{"formula": "ordered In₀.₅Al₀.₅O", "sg": "R-3m, #166", "case": "Cl at an interstitial site", "xc": "r²SCAN", "change of the cell's net moment with one Cl atom added [μB]": 0.00}
{"formula": "Cu7Si", "sg": "Fm-3m", "case": "interstitial Cl", "xc": "r²SCAN", "change of the cell's net moment with one Cl atom added [μB]": 0.00}
{"formula": "ZrNb5C6", "sg": "C2/m", "case": "interstitial Cl", "xc": "r²SCAN", "change of the cell's net moment with one Cl atom added [μB]": 0.00}
{"formula": "CuGa₅O₈", "sg": "F-43m, #216", "case": "Cl at an interstitial site", "xc": "r²SCAN", "change of the cell's net moment with one Cl atom added [μB]": 1.2}
{"formula": "Gd₃Ga₅O₁₂", "sg": "Ia-3d, #230", "case": "Cl at an interstitial site", "xc": "r²SCAN", "change of the cell's net moment with one Cl atom added [μB]": 1}
{"formula": "Zr₂TiN₂", "sg": "C2/m, #12", "case": "Cl at an interstitial site", "xc": "r²SCAN", "change of the cell's net moment with one Cl atom added [μB]": 0.00}
{"formula": "Hf₄CO", "sg": "P2₁/c, #14", "case": "Cl at an interstitial site", "xc": "r²SCAN", "change of the cell's net moment with one Cl atom added [μB]": 0.00}
{"formula": "CoB", "sg": "Pnma", "case": "interstitial Cl", "xc": "r²SCAN", "change of the cell's net moment with one Cl atom added [μB]": 0.14}